First-principles data

When Ba_{Rb} in Cs3RbK2Bi2 in P3m1 (1 in 4) is calculated with rev-vdW-DF2 (remark: doubtful: it includes the strain energy of another functional's geometry), the substitutional energy is -0.2 eV. When Cd_{Ga} in Ca5PdGa2 in Fmmm (1 in 8) is calculated with r²SCAN (remark: doubtful: it includes the strain energy of another functional's geometry), the substitutional energy is 0.5 eV. When Au_{Ni} (next to 9 Ni and 3 Pt) in Pt3Ni5 in C2/m (1 in 15) is calculated with PET-OMat-S (machine-learned potential), the substitutional energy is 0.3 eV. When Mo_{V} (next to 4 Al and 8 V) in V5Al3 in C2/m (1 in 20) is calculated with GGA-PBEsol, the substitutional energy is 0.1 eV. When S substituting for O (site 1 of 3) in FeSeO3F in P21/c (1 in 24) is calculated with r2SCAN+rVV10 (remark: not the ground state; doubtful: it includes the strain energy of another functional's geometry), the substitutional energy is 2.7 eV. When Pd substituting for W in WGe2 in I4/mmm (1 in 9) is calculated with revTPSS (remark: doubtful: it includes the strain energy of another functional's geometry), the substitutional energy is 0.5 eV. We ran r²SCAN on Ge_{Si} (next to 8 Mo and 2 Si) in T1-pentamolybdenum trisilicide (1 in 18) and found that its substitutional energy is 1.0 eV. When As substituting for Si (site 2 of 3) in VNi2Si3 in R3m (1 in 12) is calculated with LDA (remark: doubtful: it includes the strain energy of another functional's geometry), the substitutional energy is 0.9 eV. We ran WC on S_{Te} (3-fold site) in RuFeTe4 in P2/m (1 in 16) (remark: doubtful: it includes the strain energy of another functional's geometry) and found that its substitutional energy is 0.2 eV. When La_{Sr} in SrTi4O8 in R-3m (1 in 4) is calculated with HSE, the substitutional energy is -0.6 eV. When Mg substituting for Ag in CaAgZnSi2 in I-4m2 (1 in 5) is calculated with PET-OMat-S (machine-learned potential), the substitutional energy is 0.1 eV. When Ga_{Zn} (site 1 of 2) in MgZnO2 in Pmma (1 in 8) is calculated with PET-MAD-S 1.6 (machine-learned potential), the substitutional energy is 0.8 eV. We ran HSE on P_{Se} (next to 2 Pb and 4 Sn) in PbSnSe2 in P-1 (1 in 12) (remark: doubtful: it includes the strain energy of another functional's geometry) and found that its substitutional energy is 1.2 eV. When Cd_{Ir} in K2NaIrH6 in Fm-3m (1 in 4) is calculated with HSE (remark: doubtful: it includes the strain energy of another functional's geometry), the substitutional energy is 5.2 eV. When Ba_{Rb} in Rb2NiF5 in P4/mmm (1 in 8) is calculated with r²SCAN (remark: doubtful), the substitutional energy is -4.1 eV. When Cu_{Ge} in rutile germanium(IV) oxide (1 in 8) is calculated with r2SCAN+D3(BJ), the substitutional energy is 5.5 eV.